Simulation summary

Task: estimate the hybrid DFT (HSE06) result for Fe2O(O2)2 in I422.
Answer: mean AM spin splitting at the HSE06 level 0.076 eV

Task: estimate the r²SCAN+rVV10 result for the (100) facet of BaTi2Te4 in P2/m.
Answer: surface energy per unit area 0.38 J/m2

Task: estimate the DFT-PBEsol result for Co3Cu5 in R-3m.
Answer: average volume per atom 10.9 Å³/atom

Task: estimate the DFT (r2SCAN) result for LaMnN2 in Pmmn.
Answer: bulk modulus B_0 163 GPa